Computed values

Within PBEsol on r2SCAN geometries, vacancy-assisted Li migration in TiB2 (P6/mmm) (on Ti's site, paired with a vacancy of Ti, rich limits set by the pure elements or spontaneous vacancies, ignoring other compounds) (remark: the same calculation in r2SCAN missed its lab check; may not be converged with the cell's size; diffusion in real samples may be far faster) is found to have an activation energy of diffusion with equilibrium vacancies (Ti-rich) of 11.12 eV and an activation energy of diffusion with equilibrium vacancies (B-rich) of 7.73 eV.

Ag in an interstitial position (Ag_i) in baddeleyite-type HfO2 (charge +2, spin 1/2, about Ci symmetry, nucleus: Ag with 4 O at 2.07 Å and 2 Hf at 2.59 Å, part of the defect and with the most spin) was studied in PBEsol on HSE06 geometries (remark: transition-metal guests' couplings missed their lab check; the orbital term is left out, and may be large), where its axial ¹⁰⁷Ag hyperfine coupling b (A∥ = a + 2b) equals 26.9 MHz.